First-principles data

We ran r2SCAN+rVV10 on CaMgCl4 (space group C2/m, #12) (C2/m order with 67% unlike pairs) and found that its relative energy E_rel (reference: P-3m1 ordering) is -15.24 meV atom⁻¹.

We ran revPBE on TiNbAlC (space group P-6m2, #187) (P-6m2 order with 33% unlike pairs) (remark: doubtful: it includes the strain energy of another functional's geometry) and found that its relative energy E_rel (reference: P-3m1 ordering) is -22.64 meV atom⁻¹.